First-principles data

Compound & Symmetry & Case & Theory & Remark & Substitution energy [eV] \\
\hline
rhombohedral RhTe6I3 & R-3c, No. 167 & Ru_Rh, 1/4 substitution & DFT-HSE06 & doubtful: it includes the strain energy of another functional's geometry & 1.45 \\
tetragonal copper thiophosphate & I-42m, No. 121 & Ge_P, 1/4 substitution & SevenNet-0+D3(BJ) (machine-learned potential) & - & -0.40 \\
rhombohedral Mg3Zn4Se7 & R3m, No. 160 & As_Se (site 7 of 7), 1/21 substitution & DFT-HSE06 & - & 3.08 \\
triclinic HfSnS3Se & P-1, No. 2 & As_S (site 1 of 3), 1/12 substitution & BEEF-vdW & doubtful: it includes the strain energy of another functional's geometry & 1.92 \\